Simulation summary

[DFT (r2SCAN)] InGaZnO4 in the amorphous state, Ga atom (neighbours O at 1.82, 1.86 and 1.89 Å; nearest metal Ga at 3.19 Å; 1.73 Å from the defect) with the most spin in its sphere at an O vacancy (charge +1; the missing O was bonded to 1 In, 1 Ga and 1 Zn; nearest metals Ga at 1.7 Å, Zn at 2.1 Å, In at 2.4 Å, Zn at 3.0 Å and Ga at 3.5 Å) (remark: a learned potential made the glass; this form is never the stable one in HSE06): net s spin on the atom (in its PAW sphere) = 0.109 electrons, net p spin on the atom (in its PAW sphere) = 0.115 electrons, net d spin on the atom (in its PAW sphere) = 0.003 electrons